Relaxed structures from a DFT study of the aqueous cleavage of the Si-O bond of Si(OH)3-OAl(OH)3⁻ (a cluster model of a silicate of Al) by OH⁻; 3 further explicit waters

They can include metastable forms and fragments. Learned potentials proposed many of the starting structures.

An intermediate (1 Al, 13 H, 11 O and 1 Si atoms, charge -2, singlet), relaxed in B3LYP-D4 in a continuum of water:
26
pbc="F F F"
O -1.351 -0.684 -1.147
Al 0.175 0.245 -1.519
O 0.203 2.062 -1.488
O -0.106 0.071 -3.344
O 0.365 0.334 0.448
Si -0.642 1.138 1.793
O -1.965 0.22 1.318
O -0.503 2.637 1.045
O -1.48 1.79 3.19
O 2.073 -2.577 0.261
O 0.585 0.574 2.825
O -0.71 -3.057 0.075
O 1.789 -0.598 -1.48
H -1.924 -0.84 -1.909
H -0.056 2.489 -2.315
H 0.542 0.535 -3.89
H -1.845 -0.194 0.428
H -0.211 2.551 0.102
H -2.314 2.216 2.955
H 2.003 -1.812 -0.387
H 0.258 -2.956 0.203
H 0.425 0.835 3.743
H 2.279 -2.163 1.112
H -0.973 -2.214 -0.371
H 2.089 -0.88 -2.354
H 1.294 0.278 0.707

The products' complex (1 Al, 13 H, 11 O and 1 Si atoms, charge -2, singlet), relaxed in B3LYP-D4 in a continuum of water:
26
pbc="F F F"
O 2.521 3.435 -0.184
Al 1.476 2.039 -0.429
O -0.129 2.464 -1.057
O 1.341 1.249 1.162
O 2.048 0.873 -1.628
Si -1.845 -0.387 0.425
O -3.369 -0.852 0.901
O -1.193 0.413 1.723
O -0.945 -1.614 -0.052
O 1.535 -1.547 1.033
O -2.153 0.721 -0.761
O 0.33 -1.167 -2.392
O -1.67 -4.057 0.613
H 2.722 3.985 -0.952
H -0.495 3.301 -0.738
H 1.752 1.694 1.915
H -3.447 -1.756 1.237
H -0.266 0.74 1.586
H -1.387 -3.123 0.367
H 1.621 -0.573 1.121
H 0.624 -1.641 0.644
H -1.418 1.376 -0.913
H 0.939 -0.433 -2.14
H -0.169 -1.355 -1.552
H -1.296 -4.201 1.494
H 2.875 0.416 -1.424
